Computed values

crystal; symmetry; case; method; remark; result
Hf2PbC; P6_3/mmc, no. 194; -; hybrid DFT (HSE06); -; N(E) within ~0.2 eV of EF 0.319 states/eV per atom
Ta3Nb2VC6(010) slab; C2/m, no. 12; 9.3 Å film; DFT (r2SCAN); -; surface formation energy 3.32 J m-2
CuZnBi; F-43m, no. 216; neutral copper vacancy defect (VCu), 24-atom cell, from the pure elements; hybrid DFT (HSE06); doubtful: it includes the strain energy of another functional's geometry; E_form 0.00 eV
TiNbMo4Ru2(11-20) slab; R-3m, no. 166; 8.8 Å film; DFT (r2SCAN); -; surface formation energy 2.51 J m-2
Ni2SnSb; -; (010) thin film, about 10 Å thick (on the ordered crystal's own axes), with Au for the outermost Sn; hybrid DFT (HSE06); -; work function 4.80 eV
Cd3Hg2S4Te(100) slab; Imm2, no. 44; 8.5 Å film; DFT (r2SCAN); -; valence band maximum below the vacuum level 5.59 eV
CrRh8; I4/mmm, no. 139; neutral rhodium vacancy defect (VRh) (next to 2 Cr and 10 Rh), 27-atom cell, Rh-rich; DFT (r2SCAN); doubtful: the cells may differ in a second way, such as a distortion that only some of them made, so their differences needn't come from the stated change; E_form 2.36 eV
CaMgAu5; I-4m2; -; HSE12s; -; theoretical energy gap 0.00 eV